Task: estimate the a search for hops corrected in HSE06 (with a learned potential, which alone relaxed some or all structures) result for M-DyTaO₄.
Answer: Em(V_O) for 3D percolation (HSE06) 0.88 eV

Task: estimate the a search for hops corrected in HSE06 (with a learned potential, which alone relaxed some or all structures) result for cubic Mg₃NiO₄ (Pm3̄m, #221) (remark: here with no correction for the supercell's size).
Answer: Em(V_O) for 3D percolation (HSE06) 2.31 eV

Q: What does a search for hops corrected in HSE06 (with a learned potential, which alone relaxed some or all structures) give for wolframite-type ScNbO₄ (P2/c, #13) (remark: here with no correction for the supercell's size)?
A: The Em(V_O) for 3D percolation (HSE06) is 1.59 eV.

Task: estimate the HSE06 (on a learned potential's structures, which DFT didn't relax again where its forces were small, with any size correction from that potential's own relaxations, and in HSE06's lattice) result for trigonal HgMnTeO₆ (P312, #149) (remark: here with no correction for the supercell's size).
Answer: Em(V_O) for 3D percolation (HSE06) 2.93 eV

Task: estimate the a search for hops corrected in HSE06 (with a learned potential, which alone relaxed some or all structures) result for orthorhombic BaY₂O₄ (Pnma, #62) (ion: O, by: vacancy, directions: 3) (remark: here with no correction for the supercell's size).
Answer: Em(V_O) for 3D percolation (HSE06) 1.39 eV

Task: estimate the HSE06 (on a learned potential's structures, which DFT didn't relax again where its forces were small, with any size correction from that potential's own relaxations, and in HSE06's lattice) result for AlTaO4 (Pbcn) (remark: here with no correction for the supercell's size).
Answer: Em(V_O) for 3D percolation (HSE06) 1.97 eV

Task: estimate the HSE06 (on a learned potential's structures, which DFT didn't relax again where its forces were small, with any size correction from that potential's own relaxations, and in HSE06's lattice) result for triclinic MnTaO₄ (P1̄, #2) (remark: here with no correction for the supercell's size).
Answer: Em(V_O) for 3D percolation (HSE06) 2.72 eV

Q: What does a search for hops corrected in HSE06 (with a learned potential, which alone relaxed some or all structures) give for orthorhombic LuCrO₃ (ion: O, by: vacancy, directions: 3) (remark: here with no correction for the supercell's size)?
A: The Em(V_O) for 3D percolation (HSE06) is 1.18 eV.

Q: What does a search for hops corrected in HSE06 (with a learned potential, which alone relaxed some or all structures) give for CaSc2O4 (Pnma) (remark: here with no correction for the supercell's size)?
A: The Em(V_O) for 3D percolation (HSE06) is 1.43 eV.

Task: estimate the HSE06 (on a learned potential's structures, which DFT didn't relax again where its forces were small, with any size correction from that potential's own relaxations, and in HSE06's lattice) result for rutile (TiO₂).
Answer: Em(V_O) for 3D percolation (HSE06) 1.12 eV

Task: estimate the a search for hops corrected in HSE06 (with a learned potential, which alone relaxed some or all structures) result for rhombohedral Ba₃Lu₄O₉ (R3, #146) (remark: here with no correction for the supercell's size).
Answer: Em(V_O) for 3D percolation (HSE06) 0.60 eV

Task: estimate the HSE06 (on a learned potential's structures, which DFT didn't relax again where its forces were small, with any size correction from that potential's own relaxations, and in HSE06's lattice) result for pyrochlore Lu₂Ge₂O₇ (Fd3̄m, #227) (remark: here with no correction for the supercell's size).
Answer: Em(V_O) for 3D percolation (HSE06) 0.53 eV

Q: What does HSE06 (on a learned potential's structures, which DFT didn't relax again where its forces were small, with any size correction from that potential's own relaxations, and in HSE06's lattice) give for wolframite-type ScTaO₄ (remark: here with no correction for the supercell's size)?
A: The Em(V_O) for 3D percolation (HSE06) is 1.95 eV.

Task: estimate the a search for hops corrected in HSE06 (with a learned potential, which alone relaxed some or all structures) result for ZnCr2O4 (Fd-3m) (remark: here with no correction for the supercell's size).
Answer: Em(V_O) for 3D percolation (HSE06) 1.96 eV

Q: What does a search for hops corrected in HSE06 (with a learned potential, which alone relaxed some or all structures) give for tetragonal spinel CuCr₂O₄?
A: The Em(V_O) for 3D percolation (HSE06) is 1.52 eV.